First-principles data

Q: What does PBEsol give for Ga5AlP6 in Cm (+2% biaxial strain in the (001) plane)?
A: The mean electron effective mass is 0.16 electron masses.